GGA-PBEsol gives a neutral O vacancy (site 2 of 3) in In2Si2O7 (C2/m) (33-atom cell, from the pure elements) (remark: doubtful: it includes the strain energy of another functional's geometry) an E$_f$ of 5.5 eV.

r2SCAN+D4 predicts that a neutral O-site vacancy in Ba$_2$OI$_2$ (No. 72) (relative to the pure elements, supercell of 30 atoms) (remark: doubtful: it includes the strain energy of another functional's geometry) has an E$_f$ of 6.2 eV.

r²SCAN gives the neutral O self-interstitial in MoO$_3$ (No. 52) (supercell of 32 atoms, under molybdenum-rich conditions) an E$_f$ of 4.4 eV.

GGA-PBE predicts that a neutral Ge vacancy (site 4 of 5) in Ge5Si11 (Pm) (32-atom cell, Ge-rich) (remark: doubtful: the cell, or its vacuum, may be too small for this result) has an E$_f$ of 2.3 eV.

r²SCAN predicts that a neutral Ga-site vacancy in CuPt-type Ga$_{0.5}$In$_{0.5}$As (relative to the pure elements, supercell of 28 atoms) (remark: doubtful) has an E$_f$ of 2.9 eV.

MACE-MPA-0 (machine-learned potential) gives a neutral Mg-on-Cd antisite in MgCdTe2 (P3m1) (36-atom cell, from the pure elements) an E$_f$ of -0.8 eV.

AM05 gives the neutral Cu interstitial in α-Mg$_3$Sb$_2$ (45-atom supercell at -1.5% equibiaxial strain parallel to (0001), Mg-rich growth conditions) (remark: doubtful: it includes the strain energy of another functional's geometry) an E$_f$ of 0.7 eV.

r2SCAN+D4 predicts that a neutral O vacancy (site 7 of 8) in Mg2GaAl3O8 (P1) (28-atom cell, from the pure elements) (remark: doubtful: it includes the strain energy of another functional's geometry) has an E$_f$ of 4.7 eV.

PW91 gives the neutral Br self-interstitial in K$_3$Cl$_2$Br (No. 187) (relative to the pure elements, supercell of 24 atoms) (remark: doubtful: it includes the strain energy of another functional's geometry) an E$_f$ of 0.9 eV.

LDA gives a neutral H interstitial in HfZr2TiO8 (Pm) (24-atom cell, from the pure elements) (remark: doubtful: it includes the strain energy of another functional's geometry) an E$_f$ of 0.8 eV.

GGA-PBE predicts that a neutral Ge-site vacancy (site 6 of 6) in ordered Si$_{0.5}$Ge$_{0.5}$ (No. 1) (supercell of 36 atoms, under silicon-rich conditions) has an E$_f$ of 3.0 eV.

MACE-MPA-0 (machine-learned potential) gives neutral antisite S on the Li sublattice in LiAlS$_2$ (No. 156) (relative to the pure elements, supercell of 36 atoms) an E$_f$ of 4.1 eV.